Compound	Symmetry	System	Functional	Remark	Result
ordered Hg0.25Cd0.75Se	Pmn21	-	r²SCAN+rVV10 with HSE06 band edges	-	depth of the n-type pinning level below EC -0.54 eV
Zn2Si2As3P	C2	Si vacancy	DFT-HSE06	-	(2+/+) level relative to the valence band maximum 0.24 eV; (2+/+) level's depth below the conduction band minimum 1.55 eV; (+/0) level relative to the valence band maximum 0.46 eV; (+/0) level's depth below the conduction band minimum 1.33 eV; (0/3-) level relative to the valence band maximum 1.36 eV; (0/3-) level's depth below the conduction band minimum 0.43 eV
Fe0.25Bi1.75S3	P1	disordered solid solution	r²SCAN+rVV10	The cell didn't keep the structure that is given, since its atoms moved up to 1.2 Å from their sites, so its values are those of a distorted form	enthalpy of mixing 40.9 meV per atom; enthalpic interaction parameter 0.935 eV per shared site; ρ 6.12 g cm⁻³; volume in excess of the Vegard's law prediction 5.4 %
TaPt3	Pmmn	(010) surface, ending in half a plane of Pt over TaPt	DFT-r2SCAN	-	surface relaxation Δz of the outer Pt atoms (relative to the slab center, outward positive) -0.18 Å